Simulation summary

r²SCAN run on AuHg2P2Pt9 (Cm), far pair finished: d_min(Au–Au) = 4.856 angstrom
GGA-PBEsol run on AuRu7 (Pmm2), far pair finished: d_min(Au–Au) = 4.296 angstrom
r²SCAN run on Sc8Al7Au (Fd-3m), far pair finished: d_min(Au–Au) = 5.857 angstrom